formula & space group & system & functional & remark & engineering shear strain at the peak stress [%] \\
\hline
Si & Fd-3m & in shear on (001) along [110], other stresses relaxed & DFT (PBEsol) & not checked against measurements & 24.5 \\